Calculations on MgCd₂Sn₂Se₅ (space group R3m) (R3m order with 30% unlike pairs) with r2SCAN yield an E_f of -0.70 eV atom⁻¹.
Calculations on PdRu₈ (space group I4/mmm) with MACE-MPA-0 (machine-learned potential) yield an E_f of 0.14 eV atom⁻¹.
Calculations on Hg₂BeTe₃ (space group P-3m1) with r2SCAN yield an E_f of 0.03 eV atom⁻¹.
Calculations on SrHfP₂O₈ (space group P-3m1) with MACE-MPA-0+D3(BJ) (machine-learned potential) yield an E_f of -3.06 eV atom⁻¹.
With r2SCAN+D3(BJ), we obtain for AuInF5 (space group P4/n) an E_f of -1.76 eV atom⁻¹.
Calculations on NbFe₃ (space group Pm-3m) with PBEsol yield an E_f of -0.03 eV atom⁻¹.
With r2SCAN, we obtain for NbPtSi (space group Imma) an E_f of -0.66 eV atom⁻¹.
Calculations on ScCN2F (space group Cmcm) with SevenNet-0 (machine-learned potential) yield an E_f of -1.56 eV atom⁻¹.
Calculations on Cu₂Cr₃TaS₈ (space group R-3m) with r2SCAN+rVV10 (remark: not the ground state) yield an E_f of -1.04 eV atom⁻¹.
With r2SCAN, we obtain for Ga₅Sb₃S (space group P6₃/mcm) an E_f of 0.07 eV atom⁻¹.
With PBEsol, we obtain for Ag2InAlSSe3 (space group P1) an E_f of -0.50 eV atom⁻¹.
With HSE06, we obtain for Pd7Pb (space group Fm-3m) an E_f of -0.27 eV atom⁻¹.
Calculations on W₃Ru₃AgAl (space group Pmm2) with WC (remark: doubtful: it includes the strain energy of another functional's geometry) yield an E_f of 0.26 eV atom⁻¹.
Calculations on LaYCN₂O₂ (space group P3m1) with HSE06 yield an E_f of -2.28 eV atom⁻¹.
With HSE06, we obtain for SnBr2 (space group P42/mnm) (remark: doubtful: it includes the strain energy of another functional's geometry) an E_f of -0.83 eV atom⁻¹. In the lab, SnBr2 (Pnma) shows a formation enthalpy of -256.9 kJ/mol (298 K).
Calculations on Ca₂VO₄ (space group I4/mmm) with PBEsol yield an E_f of -2.88 eV atom⁻¹.
Calculations on AgAuCu₃In (space group P3m1) with r2SCAN yield an E_f of 0.00 eV atom⁻¹.
Calculations on PrLuSe₃ (space group Cmcm) with PBEsol yield an E_f of -1.84 eV atom⁻¹.
With LAK, we obtain for TiWCN (space group R3m) (remark: doubtful: it includes the strain energy of another functional's geometry) an E_f of -0.69 eV atom⁻¹.
With r2SCAN, we obtain for TiNb2CoCu6 (space group P4mm) an E_f of 0.05 eV atom⁻¹.
With HSE06, we obtain for PTlF₆ (space group R-3) (remark: doubtful: it includes the strain energy of another functional's geometry) an E_f of -2.63 eV atom⁻¹.
With PET-OMat-S (machine-learned potential), we obtain for Na₂LiFeH₆ (space group Fm-3m) an E_f of -0.19 eV atom⁻¹.
Calculations on Rh4Ni5 (space group I4/mmm) with rMS-RPBEl (remark: doubtful: it includes the strain energy of another functional's geometry) yield an E_f of 0.04 eV atom⁻¹.
Calculations on Ca₆SO₂I₆ (space group P-31m) with r2SCAN+D3(BJ)-ATM yield an E_f of -2.25 eV atom⁻¹.